WMo2Co intermetallic [R-3m, no. 166]; EAM (force field) (remark: doubtful: it relaxed to a cell whose proportions differ from the given one's by over 8%); volume 15.9 Å³/atom
In2GeSTe2 [P3m1, no. 156]; optPBE-vdW; theoretical band gap 0.00 eV
PbIn2O4 (lead indium oxide) [Fd-3m, no. 227]; PBEsol; volume 15.1 Å³/atom
cubic inverse perovskite Ca3SiO; HSE06 (remark: doubtful: it includes the strain energy of another functional's geometry); formation energy -1.51 eV/atom
PtCuF4 [Immm], -1.5% uniaxial strain along [100]; r2SCAN; density of states within about 0.2 eV of the Fermi level 0.251 states/eV per atom; spin polarisation near the Fermi level -82.71 %; largest spin moment on one atom 0.556 μB; energy relative to the unstrained cell 0.593 meV/atom; uniaxial stress, positive in tension -0.902 GPa
BaPdSn2 intermetallic [Pnma, no. 62]; PBEsol; formation energy -0.64 eV/atom
VSn4 [I-42m]; r2SCAN; net magnetic moment 0.00 μB/atom
Fe3Co2Al3 intermetallic [R3m, no. 160]; PBEsol; net magnetic moment 0.42 μB/atom
Mg5ZnS4Te2 [P3m1, no. 156]; PBEsol; volume 25.2 Å³/atom
HfAu5Zn4 intermetallic [P4/mmm, no. 123], -2% biaxial strain in the (001) plane; r2SCAN; lattice constant a 3.081 Å; lattice constant c 17.04 Å; density 14.62 g/cm³; mean distance to the nearest neighbour 2.749 Å; shortest distance from Zn to its first shell of neighbours 2.730 Å; longest distance from Zn to its first shell of neighbours 2.738 Å
C7H3F2As [P21/m], at 2 GPa; HSE06+D3; volume 11.8 Å³/atom
AlB3N4 [R3m]; LDA; theoretical smallest direct gap 4.038 eV
CaLaLiSSe2 [Cmcm, no. 63]; HSE06; theoretical smallest direct gap 2.654 eV
In2Al2PAs3 [Cmmm, no. 65]; HSE06; theoretical band gap 0.00 eV
scheelite-type ScVO4, -2.4% uniaxial strain along [110]; PBEsol; energy relative to the unstrained cell 0.627 meV/atom; uniaxial stress, positive in tension -0.755 GPa
Pt2Co5Ni3 [P3m1], at 5 GPa; EAM (force field); volume 11.4 Å³/atom
CsNa2SbSe4 [I-42m, no. 121], +1.6% uniaxial strain along [100]; HSE06; lattice constant c 9.254 Å; density 3.705 g/cm³; mean distance to the nearest neighbour 2.748 Å; shortest distance from Se to its first shell of neighbours 2.479 Å; longest distance from Se to its first shell of neighbours 2.479 Å; mean transverse strain -0.529 %
Ag2InSeS2 [Cc, no. 9]; vdW-DF-cx (remark: doubtful: it includes the strain energy of another functional's geometry); formation energy -0.25 eV/atom
Ta2MoWSi2C6 [Cm], +2.4% biaxial strain in the (001) plane, other dimensions held; r2SCAN+D3(BJ)-ATM; density of states within about 0.4 eV of the Fermi level 0.396 states/eV per atom; energy relative to the unstrained cell 22.70 meV/atom; mean in-plane stress, positive in tension 11.76 GPa
Be2SnGePAs3 [P1, no. 1]; HSE06; formation energy -0.27 eV/atom
Mg2Zr2Pt3 intermetallic [R-3m, no. 166]; PET-OMat-S (machine-learned potential) (remark: without LO-TO splitting); highest zone-center phonon frequency 284 cm-1
Rb2ZrI3Br3 [R-3m, no. 166], at 2 GPa; PET-OMAD-S (machine-learned potential); volume 33.7 Å³/atom
Cr2N (chromium nitride) [I41/amd, no. 141]; r2SCAN+rVV10; formation energy -0.24 eV/atom; vs experiment: Cr2N (P-31m): formation enthalpy = -30.5 kcal/mol (298 K)
GaAl4PAs4 [R3m, no. 160], +1.12% shear strain between [1-100] and [11-20]; r2SCAN (remark: doubtful); mean electron effective mass 0.34 m_e
Ag2Al intermetallic [Cmcm, no. 63]; PET-OMAD-S (machine-learned potential); shear modulus (Hill average) 38.40 GPa; Young's modulus (Hill average) 103.0 GPa; Poisson's ratio (Hill average) 0.341; longitudinal speed of sound in a polycrystal 4.361 km/s; transverse speed of sound in a polycrystal 2.140 km/s; elastic Debye temperature 283.8 K
Fe5Co2Ni5 intermetallic [C2/m, no. 12], +1.12% shear strain between [010] and [001]; HSE06; density of states within about 0.4 eV of the Fermi level 0.301 states/eV per atom; spin polarisation near the Fermi level -32.45 %; largest spin moment on one atom 3.322 μB
Fe2C (iron carbide) [I4/mcm, no. 140]; PBEsol; density of states within about 0.2 eV of the Fermi level 0.914 states/eV per atom; spin polarisation near the Fermi level -30.15 %; largest spin moment on one atom 1.636 μB; magnetocrystalline anisotropy (positive for an easy axis) -0.010 meV/atom; magnetocrystalline anisotropy per volume (positive for an easy axis) -0.194 MJ/m³; orbital moment of the most magnetic element 0.026 μB
Zr3Si3N8 [R3]; AM05; theoretical smallest direct gap 2.387 eV
La4Ni6Pt2SiGe7 [I-42m, no. 121]; r2SCAN+rVV10; density of states within about 0.4 eV of the Fermi level 0.565 states/eV per atom
KAlSe2 (potassium aluminum selenide) [I4/mcm, no. 140]; revTPSS; median energy of the optical transitions 6.150 eV
Li2HPSe4 [P1, no. 1]; PBEsol+D3(BJ); theoretical band gap 1.71 eV
K2ZnCl2Br2 [I4/mmm, no. 139]; r2SCAN; mean electron effective mass 0.49 m_e